DD-PBE0 on HSE06 geometries run on rutile titanium(IV) oxide (P42/mnm, No. 136), copper atom occupying a titanium lattice site, charge -1, spin 1, about D2h symmetry finished: integrated spin density summed over all Cu sites = 1.02 electrons, integrated spin density summed over all O sites = 0.94 electrons, integrated spin density summed over all Ti sites = 0.04 electrons
PBEsol on HSE06 geometries run on c-diindium trioxide, copper atom occupying an indium lattice site, q = +1, S = 3/2, 6-fold coordinated In site with a mean O–In distance of 2.18 Å, approximate C1 symmetry (remark: the ground state is unsure; not a gapped ground state in this method) finished: integrated spin density summed over all Cu sites = 0.89 electrons, integrated spin density summed over all In sites = 0.00 electrons, integrated spin density summed over all O sites = 2.11 electrons
HSE06 run on α-quartz silicon(IV) oxide, copper atom occupying a silicon lattice site, +1 charge state, S = 2, near-C2 symmetry (remark: a lower, rearranged state exists) finished: integrated spin density summed over all Cu sites = 0.94 electrons, integrated spin density summed over all O sites = 3.07 electrons, integrated spin density summed over all Si sites = -0.02 electrons